Simulation summary

| formula | space group | system | functional | remark | volume [Å³/atom] |
|---|---|---|---|---|---|
| SnPbTi2O6 | Amm2, orthorhombic | - | r²SCAN | - | 12.7 |
| LaRu2GeSi | I4mm, tetragonal | +0.75% biaxial strain in the (001) plane | PBEsol | - | 18.0 |
| NpRh2Ge2 | I4/mmm, tetragonal | +4.5% uniaxial strain along [001] | MACE-MPA-0 (machine-learned potential) | - | 18.2 |
| ZrSnPtS6 | P3m1, trigonal | -0.5% biaxial strain in the (0001) plane | PET-MAD-S 1.6+D3(BJ) (machine-learned potential) | - | 21.0 |
| NbCo | R-3m, rhombohedral | - | MACE-MPA-0 (machine-learned potential) | doubtful: it relaxed to a cell whose proportions differ from the given one's by over 8% | 14.8 |
| Hf3Se4Te2 | C2/m, monoclinic | - | r2SCAN+D3(BJ) | - | 27.3 |
| Ca3Ag3BiP2 | P-6, hexagonal | - | MS2 | - | 21.9 |
| Ru2Ni2Ge3Si | Pm, monoclinic | - | r²SCAN | - | 13.9 |
| Dy2CuGa | P4/mmm, tetragonal | -1.5% uniaxial strain along [001] | SevenNet-l3i5 (machine-learned potential) | not the ground state | 21.7 |
| SiSb4Te7 | P-3m1, trigonal | +1.2% biaxial strain in the (0001) plane | rev-vdW-DF2 | - | 31.6 |
| Ir3NiSi2 | Fmmm, orthorhombic | - | PBEsol | - | 14.1 |
| Zr2AuNiCu2In2 | P-4m2, tetragonal | - | HSE12s+SOC | - | 16.9 |